Computed values

Within r²SCAN+SOC, barium gallium tantalum oxide (Ba2GaTaO6) (#225) is found to have a valence spin splitting of 0.00 meV, a valence spin splitting coefficient α of 0.00 eV Å, a conduction split off energy of 0.34 eV, a conduction spin splitting of 0.00 meV and a conduction spin splitting coefficient α of 0.00 eV Å.

Within r²SCAN+SOC, SbCl3 (Pnma) is found to have a valence spin splitting of 0.00 meV, a valence spin splitting coefficient α of 0.00 eV Å, a conduction spin splitting of 0.00 meV and a conduction spin splitting coefficient α of 0.00 eV Å.

C4H8Cl3GaO (#11) was studied in r²SCAN+SOC, where its valence spin splitting equals 0.00 meV, its valence spin splitting coefficient α equals 0.00 eV Å, its conduction spin splitting equals 0.00 meV and its conduction spin splitting coefficient α equals 0.00 eV Å.

Within r²SCAN+SOC, Rb2PtO6H6 (#147) is found to have a valence spin splitting of 0.00 meV, a valence spin splitting coefficient α of 0.00 eV Å, a conduction spin splitting of 0.00 meV and a conduction spin splitting coefficient α of 0.00 eV Å.